formula  case  functional  remark  thermochemical threshold at 0 K [eV]
gas-phase dissociative ionization e⁻ + AlMe(dmae) → AlMe⁺ + dmae + 2 e⁻  dmae: 2-dimethylaminoethoxo  ωB97M-V//ωB97X-D3(BJ)  not checked against measurements  11.61
gas-phase EI fragmentation pathway Ge(SH)4 + e⁻ → [Ge(SH)3]⁺ + SH + 2e⁻  -  B2GP-PLYP-D3(BJ)//ωB97X-D3(BJ)  not checked against measurements  10.03
gas-phase ion-pair formation e⁻ + SiMe3(OEt) → SiMe3⁺ + OEt⁻ + e⁻  -  ωB97M-V//ωB97X-D3(BJ)  not checked against measurements  9.56
the gas-phase dissociative electron attachment e⁻ + Co(PF3)3 → Co(PF3)2 + PF3⁻  -  ωB97M-V//ωB97X-D3(BJ)  not checked against measurements; the double hybrid and the other functionals disagree  1.80
gas-phase ion-pair process e⁻ + SiH3(OH) → SiH3⁺ + OH⁻ + e⁻  -  CCSD(T)//ωB97X-D3(BJ)  not checked against measurements  11.56
ionizing collision of an electron with a free WI molecule yielding W + I⁺ + 2e  -  r2SCAN-D4//ωB97X-D3(BJ)  not checked against measurements; includes a large, rough spin-orbit shift; a ground state's spin is unsure  13.29
gas-phase ion-pair formation e⁻ + C4F10 → n-C4F9⁺ + F⁻ + e⁻  parent molecule: decafluorobutane  B2GP-PLYP-D3(BJ)//ωB97X-D3(BJ)  not checked against measurements  10.82
gas-phase ion-pair formation e⁻ + SiH(OMe)3 → SiH(OMe)2⁺ + OCH3⁻ + e⁻  -  r2SCAN-D4//ωB97X-D3(BJ)  not checked against measurements  9.97